Computed values

compound  symmetry  theory  energy spacing of the two uppermost valence bands [eV]
Rb2PdI2Cl2  Pmm2, #25  r²SCAN+rVV10  0.03
BaSrZnP2  Cmc21  r²SCAN+rVV10  0.09
ordered AgGaSe1.5S0.5  C2, #5  r²SCAN  0.19
MgSn2F6  P2_1/c, #14  r²SCAN  0.00
La2CuScS5  Cmc2_1, #36  r²SCAN  0.19
Li3AgO3  P4_2/mnm, #136  r²SCAN  0.07
LiVOsSi  F-43m, #216  r²SCAN  0.00
Na4BiH  C2/m, #12  r²SCAN+rVV10  0.13
ordered LiBr0.2Cl0.8  C2/m, #12  r²SCAN  0.37
Ga6GeTe10  C2, #5  r²SCAN+rVV10  0.06
Cs2InI5  I4mm  r²SCAN+rVV10  0.03
Na2BaCeBr8  P2/m, #10  r²SCAN+rVV10  0.40
Ba5B4O10F2  C2/c, #15  r²SCAN  0.00
half-Heusler YPdSb  F-43m, #216  r²SCAN  0.00
Ba2Zn(PO4)2  C2/m, #12  r²SCAN  0.36
Cs2CaCdI6  P-3m1, #164  r²SCAN+rVV10  0.00
BaSn3Te4  Cmmm  r²SCAN+rVV10  1.04
La2SbS5Br  Pnma, #62  r²SCAN  0.00
Tl3CeBi3S8  R-3m, #166  r²SCAN+rVV10  0.29
Li3Zn2SbO6  C2/m, #12  r²SCAN  0.02
RbIn(SeO3)2  Pnma, #62  r²SCAN  0.00
CsNa2BiBr6  R3, #146  r²SCAN+rVV10  0.20
Rb2IF  P4/nmm  r²SCAN+rVV10  0.00
C12H14N2  P21  r²SCAN+rVV10  0.00
lithium peroxide  Cmce, #64  r²SCAN  0.04
BaZrF6  R-3m  r²SCAN  0.37
C8H3F2NO  P2_12_12_1, #19  r²SCAN+rVV10  0.00
CHAgO2  Pccn, #56  r²SCAN+rVV10  0.00
Na8GeP4  Fd-3m, #227  r²SCAN  0.00
C14H12N4PbS2  Pc  r²SCAN+rVV10  0.00
Rb3ThCl7  Cm  r²SCAN+rVV10  0.24
germanium monosulfide  Fddd, #70  r²SCAN  0.06